Simulation summary

Q: What does r²SCAN give for the point defect Mg_{B} in boron nitride (F-43m) (charge state -1)?
A: The on-site force constant of Mg (in any direction) is 30.6 eV/Å².

Q: What does GGA-PBEsol give for interstitial Mg in zinc-blende GaP (F-43m) (charge +2)?
A: The on-site force constant of Mg (in any direction) is 8.6 eV/Å².

Q: What does r²SCAN give for Mg on Al's site in wurtzite AlN (P63mc) (charge -1)?
A: The on-site force constant of Mg (softest direction) is 13.4 eV/Å², the on-site force constant of Mg (intermediate direction) is 15.7 eV/Å² and the on-site force constant of Mg (stiffest direction) is 15.7 eV/Å².